the gas-phase dissociation TaI3 → TaI2 + I / B2GP-PLYP-D3(BJ)//ωB97X-D3(BJ) (remark: not checked against measurements; a ground state's spin is unsure) / bond dissociation energy at 0 K 3.50 eV